Calculated properties

formula, symmetry, theory, linear birefringence, refraction index
CaMgGeO4, Pnma, "HSE06, of the electrons alone, at long wavelengths", 0.042, 1.691
Cs2TeI4, P4/mmm, "r2SCAN, of the electrons alone, at long wavelengths", 0.403, 1.923
Pb3Te2I2, R-3m, "r2SCAN, of the electrons alone", 0.712, 3.339
Y2SiO4(CN2), P-1, "r2SCAN, of the electrons alone, at long wavelengths", 0.270, 1.929
Pb2ThSi2O8, R-3m, "r2SCAN, of the electrons alone, at long wavelengths", 0.013, 2.120
Li3Ca2Cl7, P-1, "r2SCAN, of the electrons alone, at long wavelengths", 0.023, 1.646
LuSBr, Pmmn, "r2SCAN, of the electrons alone", 0.274, 2.079
Te3O7, P-1, "r2SCAN, of the electrons alone", 0.489, 2.194
K2SnAs2O6, R-3m, "HSE06, of the electrons alone, at long wavelengths", 0.230, 1.791
RbTlSb2Te4, C2, "r2SCAN, of the electrons alone", 1.166, 3.272
MgSiF6 (magnesium silicofluoride), Imma, "r2SCAN, of the electrons alone, at long wavelengths", 0.021, 1.286
KClF2, P4/mmm, "HSE06, of the electrons alone, at long wavelengths", 0.302, 1.467